Computed values

According to r2SCAN+rVV10, the reaction Cl* + SiH3Me → H* + SiH2MeCl (SiH3Me = methylsilane) on silicon (100) surface, 2×1 dimer reconstruction, with one chlorine atom on each dimer atom (A = 1.18 nm² per cell) has a H-Si distance of the bond formed in the reaction, in the product geometry of 1.49 angstrom.

At the RPBE + a Boltzmann size-effect model level, L12 HfRh3 (orientation-averaged, single crystal, diffuse surface scattering (p = 0)) (remark: not checked against measurements; its bulk resistivity comes from a calculation that missed its lab check) shows an electrical resistivity at T = 295 K for a square cross-section interconnect line with 5 nm width of 29.0 uOhm cm, an electrical resistivity at T = 295 K for a square cross-section interconnect line with 10 nm width of 21.1 uOhm cm, an electrical resistivity at T = 295 K for a square cross-section interconnect line with 20 nm width of 17.1 uOhm cm and an electrical resistivity at T = 295 K for a square cross-section interconnect line with 50 nm width of 14.8 uOhm cm.

At the r2SCAN + one-dimensional multiphonon theory with HSE06 coupling level, lithium incorporated on the gallium sublattice in wurtzite gallium(III) nitride (P63mc, hexagonal) (spin-polarized, total moment 2 μB at charge state 0 and 1 μB at charge state -1) (remark: from an extrapolated curve; near or past the s-wave limit, so it only shows fast capture; such values missed their lab check badly, and real capture can be far faster) shows a direct NMP hole capture cross section, 300 K, charge state -1 of 2.6e-13 cm².

At the r2SCAN+rVV10//rev-vdW-DF2 level, the surface reaction WOF4* + Si* → WOF3* + SiF* on the Si-terminated (112) surface of tetragonal WSi2 (remark: the same calculation in rev-vdW-DF2 missed its lab check) shows a barrier height from the separately adsorbed reactants of 0.46 eV.

At the r2SCAN with HSE06 band edges level, titanium incorporated on the aluminum sublattice in Al7 N8 Sc1 (Cm, monoclinic) (ordered alloy, substitution at a 2a site surrounded by 4 nitrogen atoms on average 1.91 Å away, grown to best favour this substitution, with titanium and aluminum chemical potentials of -1.01 and -0.31 eV referenced to the pure elements) (remark: the host itself is unstable; the chemical potentials are unsure; not checked against measurements) shows a defect formation energy at the valence band maximum (q = +1) of -2.04 eV, a defect formation energy at the valence band maximum (q = 0) of 1.72 eV, a defect formation energy at the valence band maximum (q = -1) of 6.44 eV, a defect formation energy at the valence band maximum (q = -2) of 11.96 eV and a formation energy (E_F = E_g/2) of 0.63 eV.

At the HSE06-D3(BJ)//r2SCAN+rVV10 with a ωB97M-V cluster correction level, the etch step (*Ge)2(*GeBr)GeBr + Br2(g) → (*Ge)2GeBr2 + *GeBr2 (Br2 breaking the Ge-Ge dimer bond) on Ge(100)-(2×1), with one Br on each dimer atom (1.28 nm² cell) (remark: r2SCAN+rVV10 missed its lab check on barriers; a lower path may exist) shows an intrinsic activation barrier (referenced to the adsorbed reactants) of 0.75 eV, a ΔE‡ measured from the separated reactants of 0.53 eV, an energy barrier for the reverse reaction of 0.98 eV and an overall reaction barrier, taken as the greatest climb from any state to one after it of 0.90 eV.

According to r²SCAN, rhodium at an interstitial site in alpha-aluminium oxide (spin magnetic moments of 0 and 1 μB in charge states +3 and +2, respectively, metastable in charge state +2) has a mass-weighted structural difference ΔQ = (Σ m_i ΔR_i²)^½ between charge states +3 and +2 of 1.48 amu^½ Å and a largest single-atom relaxation between charge states +3 and +2 of 0.19 angstrom.

According to PBE0-D3(BJ), gaseous Hf(CH3O)(MeCp)2(CH3) has a permanent dipole moment of 2.04 D, a highest occupied molecular orbital energy of -6.30 eV, a computed HOMO-LUMO gap (E_LUMO − E_HOMO) of 6.01 eV, a zero-point correction of 790.4 kJ mol⁻¹ and a standard molar entropy at 298 K of 582 J/(mol K).

At the RPBE//rev-vdW-DF2 level, the reaction SiH2N(C(CH3)(NCH3))(CH3)* → Me-amd* + SiH2* on Sc/Si-terminated ScSi(010) (axes c < a < b) (Me-amd: N,N'-dimethylacetamidinate) (remark: the program warned about an electronic state) shows an activation energy (E_a) relative to the adsorbed reactant state of 0.08 eV.

At the r2SCAN with semicore states level, an In atom (bonded to 5 O at 2.04 to 2.31 Å) in InGaZnO4 quenched into the amorphous state at 3 K ps⁻¹ (quenched sample no. 7, free of defects) (remark: such values missed their lab check, which had only other elements; a learned potential made the glass) shows a nuclear quadrupole interaction constant C_Q(¹¹⁵In) of 314 MHz.

According to r2SCAN+rVV10, the removal of one surface atom as WO2(g) on O-covered W(110) at a coverage of 3.5 O atoms/nm², starting from the clean surface (surface area of 0.85 nm² per cell) (remark: not checked against measurements; an upper bound) has a minimum removal energy over the sites sampled, any ligands coming from the surface of 11.10 eV.

According to r²SCAN, an O atom (bonded to 2 Ga and 1 Zn; 2.79 Å from the defect) at an O vacancy holding one H (charge -1; as H on metal; the missing O was bonded to 1 In, 1 Ga and 2 Zn; nearest metals Ga at 1.5 Å, In at 1.9 Å, Zn at 2.2 Å, In at 3.0 Å and In at 3.6 Å) in amorphous phase of In-Ga-Zn-O with 2:1:2 cation stoichiometry (remark: not checked against measurements; a learned potential made the glass; metals trap two of the electrons, and in HSE06 such forms are almost never as stable as charge +1; without the cell's charged background, about 0.2 eV higher per unit of positive charge; with the core hole its sign may differ) has an initial-state O 1s core-level binding energy shift relative to the O average in the defect-free film of 0.17 eV and an initial-state O 1s core-level binding energy shift relative to the same atom in the defect-free structure of -0.07 eV.

At the r2SCAN+rVV10 on rev-vdW-DF2 geometries level, an ordered monolayer of the thiol C12H10S (R-SH → RS* + ½ H2, R = biphenyl-4-yl) on clean Cu(100) (coverage 3.94 molecules nm⁻², 2 per surface cell) (remark: not checked against measurements; without the metal adatoms that real thiolates bind) shows an average reaction energy per adsorbate (uncoated surface and gas as reference, negative = favourable) of -2.47 eV.

According to HSE06 ΔSCF on r2SCAN+rVV10 geometries, an O atom (in CH2O2; bonded to H and C; donating an H bond to O) of reacted HCOOH (turned into C2H5O2 (with CH3 from the slab, on Si)) on amorphous SiO2 with 2.1 OSiMe3 and 2.1 OH per nm² (surface coverage 0.69 nm⁻²) (remark: its lab check passed, but had no case like this; one small patch, and a learned potential made the glass; the surface is metastable, as it has a lower form; other products may be lower) has an O 1s BE (vs. E_vac of the adsorbate-free surface, one-point calibration to experiment) of 537.39 eV and an O 1s chemical shift referenced to the substrate's own O 1s line of -0.16 eV.

According to transition-state theory on rev-vdW-DF2//r2SCAN+rVV10, 1-hexene adsorbed on pristine (100) surface of TiN (1.16 nm² supercell, gas pressure 10 Pa) (remark: not checked against measurements; crowded by its periodic images) has a lg θ_eq for molecular adsorption at 250 °C, with no reactions considered of -7.3.

At the r2SCAN-D4//ωB97X-D3(BJ) level, the gas-phase ion-pair formation e⁻ + AlCl2(SMe) → AlCl(SMe)⁺ + Cl⁻ + e⁻ (remark: not checked against measurements) shows a thermodynamic threshold (T = 0 K) of 8.70 eV.